DFT results

DFT (PBEsol) run on Pt2Rh3Au4 (space group Fmm2) finished: total magnetic moment per atom = 0.22 μB per atom
LDA+U run on rhombohedral BFO (space group R3c) finished: total magnetic moment per atom = 0.00 μB per atom [expt.: BiFeO3 (perovskite): saturation moment per atom 0.01 μB (in a saturating field, 5 K, weak ferromagnetism of canted antiferromagnet, epitaxial film, SQUID magnetometry)]
HSE06 hybrid DFT run on Bi2CeLi3 (space group P-3m1), under biaxial strain of -0.75% in the (10-10) plane finished: total magnetic moment per atom = 0.17 μB per atom
HSE06 hybrid DFT run on Al4Ir6FeMn (space group C2/m) finished: total magnetic moment per atom = 0.75 μB per atom
r2SCAN+SOC run on MnB4 (manganese tetraboride) (space group Pnnm) finished: total magnetic moment per atom = 0.13 μB per atom
r2SCAN+rVV10 run on PtNiCr2N (space group P4/mmm) finished: total magnetic moment per atom = 1.30 μB per atom
LDA (VWN) run on GdHBr2 (space group P63/mmc), on the lattice of ErHBr2 finished: total magnetic moment per atom = 1.75 μB per atom
vdW-DF-C09 run on Mg2Ti3 (space group R-3m) finished: total magnetic moment per atom = 0.39 μB per atom
DFT-LDA run on Co3PtN (space group Pm-3m), -1% biaxial strain in the (001) plane finished: total magnetic moment per atom = 1.01 μB per atom
r2SCAN meta-GGA run on Zn2Fe (space group Cmcm) finished: total magnetic moment per atom = 0.84 μB per atom
HSE06 hybrid DFT run on CoCu5 (space group P4/mmm) finished: total magnetic moment per atom = 0.38 μB per atom
SOGGA run on ZrHfFe2Mn2Si4 (space group C222), strained +5.4% in shear between [010] and [001] finished: total magnetic moment per atom = 0.76 μB per atom
DFT-LDA run on Heusler Co2MnSb finished: total magnetic moment per atom = 1.33 μB per atom
HSE06 hybrid DFT run on L12 Pt3Cr, under biaxial strain of -0.75% in the (001) plane finished: total magnetic moment per atom = 0.72 μB per atom [expt.: unstrained Pt3Cr (Cu3Au type, Pm-3m): saturation moment per atom 0.545 μB (0 K, ordered state)]
HISS run on MoRe2S5Te (space group P3m1) finished: total magnetic moment per atom = 0.17 μB per atom
HSE06 hybrid DFT run on half-Heusler BiPtEr, under biaxial strain of +1% in the (001) plane finished: total magnetic moment per atom = 1.00 μB per atom
DFT (PBEsol) run on Al4NiCuRh6 (space group I4/mmm) finished: total magnetic moment per atom = 0.14 μB per atom
rSCAN run on Mg3MnSe2Te2 (space group R3m) (remark: not the ground state) finished: total magnetic moment per atom = 0.62 μB per atom
optB86b-vdW run on PtNiBr6 (space group R-3) (remark: not the ground state) finished: total magnetic moment per atom = 0.26 μB per atom
DFT-LDA run on V2Na2Br5Cl (space group Amm2) (remark: not the ground state) finished: total magnetic moment per atom = 0.60 μB per atom
DFT-LDA run on CuCoBa4O6 (space group C2/m) finished: total magnetic moment per atom = 0.17 μB per atom
DFT-LDA run on CoRhFeSi (space group F-43m), uniaxial strain ∥ [001]: +1% finished: total magnetic moment per atom = 1.13 μB per atom
vdW-DF2 run on NiPd2Ta (space group P4/mmm), under biaxial strain of -2.4% in the (001) plane finished: total magnetic moment per atom = 0.16 μB per atom
HSE06 hybrid DFT run on Ni8Co2FeMn (space group Fmm2) (remark: doubtful: the cell isn't fully relaxed) finished: total magnetic moment per atom = 1.54 μB per atom